Simulation summary

HSE06 run on rutile (TiO₂), cobalt-for-titanium substitution, +1 charge state, S = 1, near-C1 symmetry (remark: this charge is never the stable one) finished: combined contribution of all cobalt atoms to the net spin magnetisation = 0.30 electrons, combined contribution of all oxygen atoms to the net spin magnetisation = 1.77 electrons, combined contribution of all titanium atoms to the net spin magnetisation = -0.07 electrons
HSE06 run on diamond cubic Si (No. 227), pair made of a cobalt interstitial and a zinc substitutional, charge state -1, S = 1, approximately C_3v symmetry finished: combined contribution of all cobalt atoms to the net spin magnetisation = 1.79 electrons, combined contribution of all silicon atoms to the net spin magnetisation = 0.17 electrons, combined contribution of all zinc atoms to the net spin magnetisation = 0.04 electrons
HSE06 run on m-ZrO₂, cobalt-for-zirconium substitution, charge state +2, total spin 5/2, approximate point group C1 (remark: a lower, rearranged state exists; the ground state is unsure) finished: combined contribution of all cobalt atoms to the net spin magnetisation = 2.57 electrons, combined contribution of all oxygen atoms to the net spin magnetisation = 2.48 electrons, combined contribution of all zirconium atoms to the net spin magnetisation = -0.04 electrons